Simulation summary

r²SCAN run on tetragonal Zr5TiTa2N2 [I4/mmm] finished: ρ = 8.476 g cm⁻³, mean NN distance = 2.367 Å, unit cell dimension a = 6.399 Å, c-axis length = 8.554 Å, mean Ti–neighbor distance (2 nearest neighbors) = 2.053 Å, mean Zr–neighbor distance (2 nearest neighbors) = 2.256 Å
HSE run on triclinic Al4B2N2As3P [P1] finished: ρ = 3.870 g cm⁻³, mean NN distance = 1.869 Å, unit cell dimension a = 5.949 Å, unit-cell parameter b = 6.042 Å, c-axis length = 6.043 Å, mean nearest-neighbor distance d_NN(P) = 2.050 Å
r²SCAN run on Ti3Ni4Ge2SnSi [Imm2] finished: ρ = 7.109 g cm⁻³, mean NN distance = 2.395 Å, unit cell dimension a = 3.809 Å, unit-cell parameter b = 6.549 Å, c-axis length = 12.56 Å, mean Si–neighbor distance (6 nearest neighbors) = 2.286 Å
GGA-PBEsol run on orthorhombic BeZnTeSe [Pmc21] finished: ρ = 5.269 g cm⁻³, mean NN distance = 2.364 Å, unit cell dimension a = 3.932 Å, unit-cell parameter b = 6.873 Å, c-axis length = 6.554 Å, mean Te–neighbor distance (4 nearest neighbors) = 2.507 Å
r²SCAN run on Ni2Cu2In3 [Fmm2] finished: ρ = 9.281 g cm⁻³, mean NN distance = 2.659 Å, mean In–neighbor distance (14 nearest neighbors) = 2.890 Å
r²SCAN run on monoclinic NaLi3Ru4O8 [C2/m] finished: ρ = 6.647 g cm⁻³, mean NN distance = 2.034 Å, unit cell dimension a = 10.04 Å, unit-cell parameter b = 5.544 Å, c-axis length = 7.192 Å, β (conventional cell) = 134.0 deg
HSE run on rhombohedral Cs3Ag3AsP [R3m] finished: ρ = 5.149 g cm⁻³, mean NN distance = 2.956 Å, unit cell dimension a = 6.502 Å, c-axis length = 21.89 Å, mean P–neighbor distance (3 nearest neighbors) = 2.449 Å, mean As–neighbor distance (3 nearest neighbors) = 2.546 Å
rev-vdW-DF2 run on monoclinic Ga6S6TeSe2 [C2/m] finished: ρ = 4.840 g cm⁻³, mean NN distance = 2.443 Å, unit cell dimension a = 6.288 Å, unit-cell parameter b = 10.88 Å, c-axis length = 9.224 Å, β (conventional cell) = 103.0 deg
r²SCAN run on monoclinic Sc4SbTeSeS [P2/m] finished: ρ = 5.081 g cm⁻³, mean NN distance = 2.706 Å, unit cell dimension a = 6.861 Å, unit-cell parameter b = 3.928 Å, c-axis length = 6.930 Å, β (conventional cell) = 109.0 deg
r²SCAN run on orthorhombic Ag3RhPt5 [Fmm2] finished: ρ = 16.50 g cm⁻³, mean NN distance = 2.758 Å, unit cell dimension a = 4.002 Å, unit-cell parameter b = 11.76 Å, c-axis length = 11.99 Å, mean Rh–neighbor distance (12 nearest neighbors) = 2.792 Å
r²SCAN run on Ba6AlGa3Ge2Si2 [P1] finished: ρ = 4.813 g cm⁻³, mean NN distance = 2.939 Å, unit cell dimension a = 6.672 Å, unit-cell parameter b = 6.672 Å, c-axis length = 10.46 Å, mean Al–neighbor distance (3 nearest neighbors) = 2.536 Å
r²SCAN+rVV10 run on ZrSnTe10 [Amm2] finished: ρ = 5.898 g cm⁻³, mean NN distance = 2.877 Å, unit cell dimension a = 14.11 Å, unit-cell parameter b = 3.944 Å, c-axis length = 15.04 Å, mean Zr–neighbor distance (8 nearest neighbors) = 2.975 Å
r²SCAN run on FeRuCo6Ni6 [Amm2] finished: ρ = 9.286 g cm⁻³, mean NN distance = 2.463 Å, unit cell dimension a = 3.516 Å, unit-cell parameter b = 3.506 Å, c-axis length = 25.03 Å, mean Ru–neighbor distance (12 nearest neighbors) = 2.557 Å
r²SCAN run on monoclinic CoPtAl2 [P21] finished: ρ = 9.500 g cm⁻³, mean NN distance = 2.447 Å, unit cell dimension a = 4.746 Å, unit-cell parameter b = 4.769 Å, c-axis length = 4.757 Å, β (conventional cell) = 90.08 deg
HSE06+D3 run on triclinic Zr2S3OI4 [P1] finished: ρ = 4.348 g cm⁻³, mean NN distance = 2.353 Å, unit cell dimension a = 7.077 Å, unit-cell parameter b = 7.101 Å, c-axis length = 7.799 Å, mean nearest-neighbor distance d_NN(S) = 1.920 Å
r²SCAN run on monoclinic FeCo4PdPt5Cu [Pm] finished: ρ = 14.75 g cm⁻³, mean NN distance = 2.632 Å, c-axis length = 11.00 Å, β (conventional cell) = 90.12 deg, mean Pt–neighbor distance (12 nearest neighbors) = 2.672 Å, mean Pd–neighbor distance (12 nearest neighbors) = 2.678 Å